With DFT-PBEsol, we obtain for Pb4CdS3Te2 (space group C2/m) a cell volume per atom of 27.2 A^3/atom.